Computed values

RuFe3Si4 (R3), -0.5% biaxial strain in the (0001) plane
functional: HSE06 hybrid DFT
remark: doubtful: the step to a band edge, which was taken from another method's bands, may not hold here
calculated smallest direct gap: 1.213 eV

hexagonal Ga2TeSe (P-6m2), -3% strain along the [1-100] axis, no transverse cell relaxation
functional: PBE+D3(BJ)
electron effective mass: 0.08 electron masses